We ran PET-MAD-S 1.6 (machine-learned potential) on rhombohedral BiGaN2 in R-3m, #166 and found that its elastic stiffness c44 is 69.23 GPa, its Poisson's ratio (Voigt–Reuss–Hill average) is 0.373, its longitudinal sound speed in the polycrystalline material is 4.987 km/s, its transverse wave speed cT in a polycrystalline solid is 2.243 km/s and its θD from elastic constants is 322.2 K.

When tetragonal HfZr3Au6In6 in I-42m, #121 (-2.4% biaxial strain in the (001) plane, other dimensions held) is calculated with PBE, the D(E) averaged from about 0.4 eV below to about 0.4 eV above EF is 0.621 states/eV per atom and the average in-plane normal stress (+ tensile, − compressive) is -6.574 GPa.

We ran PBE on tetragonal Cs3RbPt2Cl12 in P-4m2, #115 (+6.75% shear strain between [001] and [100]) (remark: doubtful) and found that its me* is 0.99 m₀.

We ran MACE-MPA-0 (machine-learned potential) on MnFeNi6 in P4/mmm (+1% biaxial strain in the (001) plane) and found that its volume is 11.4 Å³ per atom.

When ScInGa2O6 in R3 is calculated with WC, the ΔEf is -2.23 eV atom⁻¹.

We ran r²SCAN on a 2D form of tin monoselenide (-2% biaxial strain in its plane) (remark: doubtful: it relaxed to a cell whose proportions differ from the given one's by over 8%) and found that its ionization potential (IP) is 4.59 eV.

We ran PET-OMAD-S (machine-learned potential) on trigonal ordered Ge0.875Si0.125 in P3m1, #156 and found that its arithmetic mean of the Voigt and Reuss shear moduli is 41.97 GPa, its polycrystalline Young's modulus (Hill) is 104.4 GPa, its elastic stiffness c11 is 128.0 GPa, its elastic stiffness c12 is 43.69 GPa, its elastic stiffness c13 is 32.46 GPa and its elastic stiffness c33 is 139.2 GPa.

We ran optB88-vdW on CdZn3O4 in R3m (remark: doubtful: the gap is so narrow that the bands may be inverted) and found that its me* is 0.08 m₀.